{"formula": "clean Si(001) 2×1", "case": "reaction SiH2I2(g) → SiH2I* + I* (dissociative adsorption; the two halves go to neighbouring atoms of two dimers in one row) at whichever two nearby dimer atoms give the lowest path (bare Si and bare Si), 2.36 nm² surface cell", "xc": "r2SCAN+rVV10", "Si-Si distance at the transition state (a bond that the reaction forms) [Å]": 3.11, "I-Si distance at the transition state (a bond that the reaction forms) [Å]": 2.73, "Si-I distance at the transition state (a bond that the reaction breaks) [Å]": 2.59, "lower bound on the transition state's imaginary frequency [cm-1]": 103}